DFT results

| Formula | Symmetry | Theory | Energy of formation [eV per atom] | lab value |
|---|---|---|---|---|
| BaPdSnSe₄ | I4/mcm | r²SCAN | -0.48 | - |
| W₆B₄N₁₃ | P-6 | r²SCAN | -0.60 | - |
| barium telluride (BaTe) | R-3m | r2SCAN+rVV10 | -2.08 | BaTe (Fm-3m): formation enthalpy = -64.4 kcal/mol (298 K) |
| Ta₇TlTe₂ | P4/mmm | r2SCAN+rVV10 | -0.12 | - |
| NaNi₃₀Zn₂₀InGe₄ | C2/m | r²SCAN | -0.18 | - |
| rhombohedral erbium oxyfluoride | - | r²SCAN | -4.28 | - |
| Nd₃SbTe₃ | P2₁3 | r2SCAN+rVV10 | -1.64 | - |
| La₅Al₃Ti₃O₁₈ | C2/m | HSE | -3.42 | - |
| HfZr₂Se₆ | P-3m1 | r2SCAN+D4 | -1.57 | - |
| In3SbAsP | Cm | r2SCAN+rVV10 | -0.28 | - |
| CuBeGaSe₃ | P2₁ | r2SCAN+rVV10 | -0.66 | - |
| Sr2C13O2 | P321 | r2SCAN+rVV10 | -0.61 | - |
| PtTi₄O₁₀ | P4₂/mnm | r2SCAN+U | -2.77 | - |
| B₃AsO₆ | P2₁2₁2₁ | r²SCAN | -2.20 | - |
| Zn₃AsTe₂ | Pbca | r2SCAN+rVV10 | -0.29 | - |
| Ti₄N₃ | Cmmm | r²SCAN | -1.75 | - |